Calculated properties

MoCaF₃ (Pm3̄m, no. 221) was studied in r2SCAN (remark: the magnetic order is undecided), where its magnetization M equals 0.00 Bohr magnetons per atom.